Calculated properties

TiFe4Rh [F-43m, No. 216] / DFT (r2SCAN) / total magnetic moment per atom: 1.71 μB per atom
Fr2Zn3S4 [Ibam] / r2SCAN+rVV10 / Zn 3d orbital occupancy per atom: 10 / centroid of the occupied Zn 3d PDOS (E_VBM = 0): -5.84 eV / S 3p orbital occupancy per atom: 5.3 / centroid of the occupied S 3p PDOS (E_VBM = 0): -1.79 eV
Cu2Mg7O9 [P-1] / DFT (r2SCAN) / Cu 3d orbital occupancy per atom: 9.3 / centroid of the occupied Cu 3d PDOS (E_VBM = 0): -2.34 eV / O 2p orbital occupancy per atom: 5.4 / centroid of the occupied O 2p PDOS (E_VBM = 0): -3.40 eV
MgPdIn4 [Cmcm] / DFT (r2SCAN) / formation energy per atom: -0.27 eV/atom